Computed values

* α-cristobalite SiO2(101) with 4.9 single silanols per nm², band of the antisymmetric Si-O stretch of O bonded to two Si (one mode per cell) at the reacting site before the step O-SiMe3* + GaMe3 → O-GaMe2* + SiMe4 (earlier: SiMe3(NMe2) binds at O-H and loses NMe2 as HNMe2), 1.6 nm² cell: rev-vdW-DF2 (remark: not checked against measurements) integrated IR absorption intensity per cell, polarised along the surface normal 310 km/mol